Computed values

Q: What does RPBE give for pseudomorphic Ni on Au(110) (remark: the same calculation in r2SCAN+rVV10 missed its lab check on wetting; includes a change of the substrate itself; a form with a torn or sheared substrate is lower)?
A: The energy per atom to add monolayer 1 from the unstrained bulk metal (negative if it wets) is 0.73 eV, the change in surface energy from the first monolayer, against the bulk metal is 0.94 J/m², the binding energy per atom of the first monolayer against free atoms (positive if bound) is 3.40 eV and the energy per atom to bury the first monolayer under the substrate's top layer is -0.15 eV.

Task: estimate the B2GP-PLYP-D3(BJ)//ωB97X-D3(BJ) result for the gas-phase dissociative electron attachment e⁻ + ZrCpF2 → ZrCpF + F⁻ (remark: not checked against measurements).
Answer: thermochemical threshold energy at 0 K 3.33 eV

Q: What does HSE06 on r2SCAN geometries give for a Ga atom (neighbours O at 1.81, 1.81 and 1.90 Å; H at 1.59 Å; nearest metal Zn at 3.11 Å; 1.59 Å from the defect) at an O vacancy holding one H (charge +1; as H on metal; the missing O was bonded to 3 Ga; nearest metals Ga at 1.8 Å, Ga at 2.0 Å, Ga at 2.1 Å, Ga at 2.8 Å and Ga at 3.4 Å) in amorphous In-Ga-Zn oxide (In:Ga:Zn = 1:4:1) (remark: such values missed their lab check; a learned potential made the glass)?
A: The quadrupole coupling C_Q of ⁷¹Ga is 20.3 MHz and the field-gradient asymmetry η is 0.33.

Task: estimate the RPBE on r2SCAN geometries result for [1-10](001) slip in As1 Nb1 (I4_1md) (between atomic planes 1.97 Å apart) (remark: not checked against measurements).
Answer: unstable stacking fault energy (relaxed only along the normal) 1370 mJ/m²

Q: What does ωB97X-D3(BJ) give for gaseous Bi(SiH3)3⁻ (doublet, anion of: tris(silyl)bismuth)?
A: The Hirshfeld charge on the Bi atom is -0.17 e, the least positive Hirshfeld charge on one silyl ligand is -0.32 e, the most positive Hirshfeld charge on one silyl ligand is -0.19 e, the Hirshfeld spin population on the Bi atom is 0.34, the lowest Hirshfeld spin population on one silyl ligand is 0.04 and the highest Hirshfeld spin population on one silyl ligand is 0.30.

Q: What does PBEsol on r2SCAN geometries give for the antiphase boundary on (111) in Pt3Ti (Pm-3m) (with a shift of 1/2[1-10]) (remark: the same calculation in r2SCAN missed its lab check)?
A: The fault energy is 270 mJ/m².

Task: estimate the r2SCAN+rVV10 result for rock salt ZnO with Sr on 16.7% of the cation sites (stress-free, one quasi-random Zn40Sr8O48 cell).
Answer: mean Bader charge of Zn 1.29 e, mean Bader charge of Sr 1.55 e and mean Bader charge of O -1.33 e

Task: estimate the harmonic transition-state theory on optB88-vdW//rev-vdW-DF2 result for the ring-opening step cyclo[C(CHC)CCCHCH]* -> CCHCHC(C)CHC* on the Ir(111) surface (remark: the same calculation in rev-vdW-DF2 missed its lab check on barriers; the saddle has no imaginary mode on a rigid slab; DFT didn't follow the whole path).
Answer: log10 of the forward rate constant in s⁻¹ (200 °C) 10.6, log10 of the forward rate constant in s⁻¹ (300 °C) 11.0, log10 of the forward rate constant in s⁻¹ (400 °C) 11.3 and log10 of the backward rate constant in s⁻¹ (300 °C) 4.4

Task: estimate the r²SCAN result for mode I cleavage on (10-11) in O2 Si1 (P3_121) (α-quartz structure, a corrugated cut whose sides interlock by 0.76 Å, with O outermost on both sides) (remark: the electronic state may change as the cut opens; this cut was chosen for its relaxed work, and a flat one may break fewer bonds; the indices depend on the axes' setting, which may be turned 180° about c from the usual one; on a k-mesh that may miss the band edges).
Answer: calculated band gap (at a rigid opening of 1.05 Å) 2.15 eV, calculated band gap (at a rigid opening of 1.4 Å) 0.77 eV, calculated band gap (at a rigid opening of 1.9 Å) 0.00 eV, calculated band gap (at a rigid opening of 2.6 Å) 0.02 eV and calculated band gap (at a rigid opening of 3.6 Å) 0.00 eV

Task: estimate the r2SCAN on HSE06 geometries result for Si-site Ni (NiSi) in 4H-SiC (4H polytype, charge -2, spin 1, on the hexagonal site of Si, about C3v symmetry, nucleus: Ni with 4 C at 2.01 to 2.03 Å, part of the defect and with the most spin) (remark: transition-metal guests' couplings missed their lab check; the orbital term is left out, and may be large).
Answer: axial ⁶¹Ni hyperfine coupling b (A∥ = a + 2b) 16.0 MHz

Task: estimate the r2SCAN ΔSCF on r2SCAN+rVV10 geometries result for a surface O atom (bonded to Ga and 2 In; 2.9 Å below the adsorbate-free surface's top heavy atom) beside reacted InEt3 (split into C4H10In (on O) and C2H5 (on In)) on bare, unpassivated amorphous InGaZnO4 (coverage 0.86 per nm²) (remark: its lab check passed, but had no case like this; one small patch, and a learned potential made the glass; other products may be lower).
Answer: core-level O 1s binding energy (from the vacuum level of the adsorbate-free surface, calibrated to one measured line) 535.94 eV, core-level O 1s binding-energy shift (relative to the substrate's own line) -0.10 eV, initial-state part of the O 1s shift (relative to the substrate's own line) 0.08 eV and final-state (screening) part of the O 1s shift (relative to the substrate's own line) -0.18 eV

Q: What does r2SCAN+rVV10 give for a free-standing (110) film of 8 cation layers cut from zinc blende (F-43m) AlN (indexed on a 4.4 × 4.4 × 4.4 Å cell, bare) (remark: not checked against measurements)?
A: The mean bond length in cation layer 1 (counted from the surface, mean of both faces) is 1.801 Å, the mean bond length in cation layer 2 (counted from the surface, mean of both faces) is 1.885 Å, the mean bond length in cation layer 3 (counted from the surface, mean of both faces) is 1.894 Å and the mean bond length in cation layer 4 (counted from the surface, mean of both faces) is 1.889 Å.

Task: estimate the r2SCAN-D4//ωB97X-D3(BJ) result for the gas-phase DEA pathway from TeO(OH)2 to the fragment anion OH⁻ and its neutral counterpart TeO(OH) (remark: not checked against measurements).
Answer: thermochemical threshold energy at 0 K 1.45 eV

Task: estimate the r2SCAN+rVV10 result for SiH2(NEt2)2 adsorbed on bare Co(0001) (coverage 0.68 per nm², intact) (remark: at best metastable, as a reacted form is lower in r2SCAN+rVV10).
Answer: shortest bond from adsorbate Si to surface Co 2.24 Å, shortest bond from adsorbate N to surface Co 2.21 Å, shortest bond from adsorbate H to surface Co 1.57 Å, largest change in Si-H bond length on adsorption 0.246 Å, largest change in Si-N bond length on adsorption 0.098 Å and largest change in C-N bond length on adsorption 0.031 Å

Q: What does PBEsol ΔSCF on r2SCAN+rVV10 geometries give for a C atom (in C6H18N3Zr; bonded to 3 H and N; one of 6 alike) of the adsorbed product of the step O-H* + Zr(NMe2)4 → O-Zr(NMe2)3* + HNMe2 on hydroxyl-terminated α-Al2O3(0001) at a bridging OH coverage of 15.3 nm⁻² (coverage 0.73 per nm²) (remark: not checked against measurements; the product may have lower forms)?
A: The core-level C 1s binding-energy shift (relative to C bonded to 3 H and N in gaseous Zr(NMe2)4) is -1.57 eV.

Task: estimate the HSE06-D3(BJ) on r2SCAN+rVV10 geometries result for a parallel bilayer of SnS2 on GaSe in AbbA BcA stacking (sites lettered from the bottom, anions in capitals, strained to a common lattice) (remark: not checked against measurements).
Answer: electrostatic potential step (vacuum above minus below) -58.3 mV

Q: What does binary-encounter-Bethe (BEB) theory on Hartree-Fock orbitals with an ωB97M-V threshold give for gaseous WCl5(OH) (name: pentachloro(hydroxo)tungsten) (remark: not checked against measurements; Hartree-Fock's electronic state may differ from DFT's)?
A: The electron-impact ionization rate coefficient (Maxwellian electrons, kT = 2 eV) is 2.4e-16 m³/s, the electron-impact ionization rate coefficient (Maxwellian electrons, kT = 3 eV) is 2.7e-15 m³/s, the electron-impact ionization rate coefficient (Maxwellian electrons, kT = 5 eV) is 2.1e-14 m³/s and the electron-impact ionization rate coefficient (Maxwellian electrons, kT = 10 eV) is 1.3e-13 m³/s.

Task: estimate the transition-state theory on HSE06-D3(BJ)//r2SCAN+rVV10 with a ωB97M-V cluster correction result for the reaction Si-H* + MoO2Cl2 → Si-MoO2Cl* + HCl (ligand exchange on a hydrogen-ended surface) on Si(111), with one H on each top Si atom (1.15 nm² cell) (remark: not checked against measurements).
Answer: log10 of the rate constant of crossing the barrier in s⁻¹ (from the adsorbed state, 300 °C) -0.9 and log10 of the rate constant of crossing the barrier in s⁻¹ (from the adsorbed state, 400 °C) 1.1

Task: estimate the r2SCAN+rVV10 result for a 6-atom ruthenium nucleus on the clean TiN(100) surface (lowest flat-lying form).
Answer: shortest Ru-Ru distance within the cluster 2.41 Å, shortest distance to a surface N atom 1.98 Å, net Bader charge on the cluster -0.82 e, net Hirshfeld spin moment on the cluster 0.0 μB and adhesion energy against the free cluster frozen in this shape (positive if bound) 13.01 eV

Q: What does TASK give for a Si dangling bond (backed by three Si, a model of the Pb1 centre) near the interface of SiO2 layer on Si(001) (0.7 Å into the Si from interface 2) (remark: one site in one model; shallow levels aren't counted)?
A: The stable charge with the Fermi level at the VBM of Si is 0.00 e and the stable charge with the Fermi level at the CBM of Si is -1 e.

Task: estimate the r²SCAN result for an In atom (bonded to 5 O at 2.11 to 2.24 Å) in amorphous indium zinc oxide with an atomic In:Zn ratio of 1:1 (defect-free, quenched sample 4) (remark: such values missed their lab check, which had only other elements; a learned potential made the glass).
Answer: quadrupole coupling C_Q of ¹¹⁵In 178 MHz and field-gradient asymmetry η 0.51

Q: What does GGA-PBEsol give for polar o-HfO2 co-doped on the cation sublattice with Lu (3.12%) and Nb (3.12%) (stress-free, one quasi-random Hf30LuNbO64 cell, uniform polarization reversal through the tetragonal structure) (remark: not checked against measurements)?
A: The switching barrier is 72.8 meV per formula unit, the energy of the reversed state relative to the start, with the dopants left in place is -1.0 meV per formula unit and the spontaneous polarization (half the charge switched along c) is 54.4 μC/cm².

Q: What does a collision-limit estimate on ωB97M(2)//PBE0-D3(BJ) give for the gas-phase reaction TiCl3(NEt2) → TiCl2(NEt2) + Cl (remark: not checked against measurements)?
A: The log10 of an upper bound on the high-pressure rate constant in s⁻¹ (200 °C) is -28.4, the log10 of an upper bound on the high-pressure rate constant in s⁻¹ (300 °C) is -20.5 and the log10 of an upper bound on the high-pressure rate constant in s⁻¹ (400 °C) is -14.9.

Q: What does transition-state theory on rev-vdW-DF2 on r2SCAN+rVV10 geometries give for one Ar atom in Si28B6P4O75 model of BPSG with three B and two P for every 14 Si (remark: not checked against measurements; the glass is a bond-switching model; uncertain by an order of magnitude or more; a real film may be far more permeable)?
A: The log10 of the permeability in mol/(m s Pa) (dilute gas, 25 °C, median over 5 cells) is -32.5, the log10 of the permeability in mol/(m s Pa) (dilute gas, 200 °C, median over 5 cells) is -25.6, the log10 of the permeability in mol/(m s Pa) (dilute gas, 400 °C, median over 5 cells) is -22.1 and the log10 of the permeability in mol/(m s Pa) (dilute gas, 900 °C, median over 5 cells) is -18.6.